Calculated properties

[r2SCAN+rVV10] wurtzite AlN with Mg on 16.7% of the cation sites and Hf on 16.7% of the cation sites, (0001) film at -2% biaxial strain, one quasi-random Al32Mg8Hf8N48 cell (remark: not checked against measurements): longitudinal sound speed along c at open circuit = 8.05 km/s
[r2SCAN+rVV10] wurtzite AlN with B on 12.5% of the cation sites and Y on 12.5% of the cation sites, stress-free, one quasi-random Al36B6Y6N48 cell: longitudinal sound speed along c at open circuit = 9.20 km/s
[DFT-PBEsol] wurtzite AlN with Sc on 41.7% of the cation sites, (0001) film at +2% biaxial strain, one quasi-random Al28Sc20N48 cell (remark: not checked against measurements): longitudinal sound speed along c at open circuit = 7.77 km/s
[DFT-r2SCAN] wurtzite GaN with 25% Lu on the cation sublattice, fully relaxed, single Ga36Lu12N48 SQS (remark: not checked against measurements): longitudinal sound speed along c at open circuit = 6.17 km/s
[DFT-r2SCAN] wurtzite-type ZnO with sodium substituted on 16.7% and aluminum on 16.7% of the cation sites, fully relaxed, single Zn32Na8Al8O48 SQS (remark: not checked against measurements): longitudinal sound speed along c at open circuit = 6.14 km/s
[DFT-r2SCAN] wurtzite AlN with 41.7% Sc on the cation sublattice, fully relaxed, single Al28Sc20N48 SQS: longitudinal sound speed along c at open circuit = 8.32 km/s
[DFT-r2SCAN] wurtzite AlN with Zn on 8.33% of the cation sites and Ti on 8.33% of the cation sites, (0001) film at -3% biaxial strain, one quasi-random Al40Zn4Ti4N48 cell (remark: not checked against measurements): longitudinal sound speed along c at open circuit = 10.70 km/s
[r2SCAN+rVV10] wurtzite-type AlN with zinc substituted on 16.7% and zirconium on 16.7% of the cation sites, (0001)-oriented film at -3% biaxial strain, single Al32Zn8Zr8N48 special quasirandom structure (remark: not checked against measurements): longitudinal sound speed along c at open circuit = 9.01 km/s
[r2SCAN+rVV10] wurtzite-type AlN with magnesium substituted on 16.7% and zirconium on 16.7% of the cation sites, (0001)-oriented film at +2% biaxial strain, single Al32Mg8Zr8N48 special quasirandom structure (remark: not checked against measurements): longitudinal sound speed along c at open circuit = 8.40 km/s
[r2SCAN+rVV10] wurtzite-type GaN with strontium substituted on 12.5% and zirconium on 12.5% of the cation sites, fully relaxed, single Ga36Sr6Zr6N48 SQS (remark: not checked against measurements): longitudinal sound speed along c at open circuit = 6.74 km/s
[DFT-HSE06] wurtzite Al0.67Sc0.33N with 12.5% La on the cation sublattice, fully relaxed, single Al26Sc16La6N48 SQS: longitudinal sound speed along c at open circuit = 7.77 km/s
[DFT (LDA)] wurtzite Al0.75Sc0.25N with Y on 16.7% of the cation sites, stress-free, one quasi-random Al28Sc12Y8N48 cell: longitudinal sound speed along c at open circuit = 7.86 km/s
[DFT-PBEsol] wurtzite-type Al0.67Sc0.33N with magnesium substituted on 4.17% and hafnium on 4.17% of the cation sites, fully relaxed, single Al28Sc16Hf2Mg2N48 SQS: longitudinal sound speed along c at open circuit = 7.76 km/s
[r2SCAN+rVV10] wurtzite GaN with 25% Sc on the cation sublattice, (0001)-oriented film at +1% biaxial strain, single Ga36Sc12N48 special quasirandom structure (remark: not checked against measurements): longitudinal sound speed along c at open circuit = 7.21 km/s
[DFT (LDA)] wurtzite ZnO with Be on 8.33% of the cation sites, (0001) film at -2% biaxial strain, one quasi-random Zn44Be4O48 cell (remark: not checked against measurements): longitudinal sound speed along c at open circuit = 7.14 km/s
[r2SCAN+rVV10] columnar-ordered In-substituted wurtzite AlN (In on 8.33% of cation sites, filled columns parallel to the c axis), Al44In4N48 periodic cell, no epitaxial constraint, relaxed lattice: longitudinal sound speed along c at open circuit = 10.35 km/s
[DFT-r2SCAN] wurtzite GaN with 8.33% Y on the cation sublattice, (0001)-oriented film at -1% biaxial strain, single Ga44Y4N48 special quasirandom structure (remark: not checked against measurements): longitudinal sound speed along c at open circuit = 7.65 km/s
[DFT-PBEsol] wurtzite GaN with 33.3% Y on the cation sublattice, fully relaxed, single Ga32Y16N48 SQS (remark: not checked against measurements): longitudinal sound speed along c at open circuit = 6.34 km/s
[DFT-r2SCAN] wurtzite-type GaN with calcium substituted on 16.7% and germanium on 16.7% of the cation sites, fully relaxed, single Ga32Ca8Ge8N48 SQS (remark: not checked against measurements): longitudinal sound speed along c at open circuit = 7.26 km/s
[r2SCAN+rVV10] wurtzite GaN with Mg on 16.7% of the cation sites and Hf on 16.7% of the cation sites, stress-free, one quasi-random Ga32Mg8Hf8N48 cell (remark: not checked against measurements): longitudinal sound speed along c at open circuit = 6.56 km/s
[DFT (LDA)] wurtzite Al0.75Sc0.25N with Y on 12.5% of the cation sites, stress-free, one quasi-random Al30Sc12Y6N48 cell: longitudinal sound speed along c at open circuit = 8.16 km/s
[DFT-HSE06] wurtzite-type AlN with calcium substituted on 33.3% and vanadium on 16.7% of the cation sites, fully relaxed, single Al24Ca16V8N48 SQS: longitudinal sound speed along c at open circuit = 7.31 km/s
[r2SCAN+rVV10] wurtzite Zn0.67Mg0.33O with cerium substituted on 4.17% of cation sites and a compensating cation-vacancy concentration of 4.17% of cation sites, fully relaxed, single Zn28Mg16Ce2O48 SQS (remark: not checked against measurements): longitudinal sound speed along c at open circuit = 5.57 km/s
[DFT-r2SCAN] wurtzite-type GaN with zinc substituted on 25% and tungsten on 8.33% of the cation sites, fully relaxed, single Ga32Zn12W4N48 SQS (remark: not checked against measurements; the gap is narrow, which makes responses unsure): longitudinal sound speed along c at open circuit = 7.01 km/s